First-principles data

gas-phase reaction Ir(acac)(chd) + H2 → IrH(chd) + Hacac, acac: acetylacetonato, chd: 1,3-cyclohexadiene by PBE0-D3(BJ)//ωB97M-V (remark: not checked against measurements; the saddle lies below the separated products; oxidative addition wasn't searched) => enthalpy of activation, ΔH‡, at T = 298 K for a single step, with separated reactants as the zero of enthalpy 99.2 kJ/mol